Calculated properties

TaRu on 4H-SiC(000-1) | r2SCAN meta-GGA | interface energy: 1.25 J/m²
P-4m2 Ga2AsP(001) [zincblende (100)] on Cm InGa3N4(010) [wurtzite (11-20)] | r²SCAN+rVV10 with HSE06 band edges | valence offset (film less substrate): 0.71 eV | conduction offset (film less substrate): 0.29 eV